DFT (PBE) gives Mo6SnS8 Chevrel phase (-0.8% equibiaxial strain in (10-10)) (remark: doubtful) a near-Fermi-level density of states (DOS, window half-width ≈ 0.4 eV) of 0.470 states/eV per atom. r2SCAN meta-GGA gives ZrTa2C3 [P21/m] (+0.5% uniaxial strain along [001]) a near-Fermi-level density of states (DOS, window half-width ≈ 0.4 eV) of 0.274 states/eV per atom, an energy relative to the unstrained structure of 0.433 meV per atom and a uniaxial stress (tension positive) of 2.316 GPa. PW91 predicts that trigonal W3ZrSe4Te4 [P3m1] has a near-Fermi-level density of states (DOS, window half-width ≈ 0.4 eV) of 0.279 states/eV per atom. DFT (PBE) gives TaNb3Se8 [P2/m] (+1% biaxial strain in the (100) plane) a near-Fermi-level density of states (DOS, window half-width ≈ 0.4 eV) of 0.646 states/eV per atom.